DFT results

Crystal	Space group	Method	Layer exfoliation energy [meV/Å²]
gold monoselenide	Fmmm	r2SCAN+D4	20.8